amorphous phase of InGaZnO4 (270 K/ps quench), O atom (bonded to 3 In and 1 Zn; 3.07 Å from the defect) at an O vacancy holding two H (charge +2; as one H on metal and a hydroxyl; the missing O was bonded to 2 In and 2 Zn; nearest metals Zn at 1.7 Å, Zn at 1.9 Å, In at 2.9 Å, In at 3.4 Å and Ga at 3.5 Å)
functional: LAK on r²SCAN geometries
remark: such values missed their lab check; a learned potential made the glass; includes a lasting rearrangement of the glass
¹⁷O quadrupole coupling constant (C_Q): -2.69 MHz

isolated Al2O3(001) slab of 6 cation layers built from the θ phase (C2/m), indexing cell 11.8 × 2.9 × 5.6 Å, surface cell 2×1, HF coverage per face: 3 per 34 Å²
functional: r²SCAN+rVV10
remark: not checked against measurements
Δd_1,2/d_bulk (cation layers counted from the surface, average of both surfaces): 0.1 %
Δd_2,3/d_bulk (cation layers counted from the surface, average of both surfaces): 0.1 %
Δd_3,4/d_bulk (cation layers counted from the surface, average of both surfaces): 0.0 %

hydroxylated monoclinic HfO2(-111), with 2.3 terminal OH and 2.3 bridging OH per nm², Si atom (in C3H7Cl2Si; bonded to C and 2 Cl, and to 2 O of the surface) of the adsorbed product of the step O-H* + Si(nPr)Cl3 → O-Si(nPr)Cl2* + HCl, coverage 0.76 per nm²
functional: PBEsol ΔSCF on r²SCAN+rVV10 geometries
remark: its lab check passed, but had no case like this; the product may have lower forms
binding energy Eb of the silicon 2p3/2 level with respect to the vacuum level of the surface without adsorbates (calibrated to one measured line): 106.73 eV

gaseous TaHF, name: fluorohydridotantalum
functional: B2GP-PLYP-D3(BJ)//ωB97X-D3(BJ)
remark: not checked against measurements; a ground state's spin is unsure
ionization energy without geometry relaxation: 7.80 eV
adiabatic IP: 7.50 eV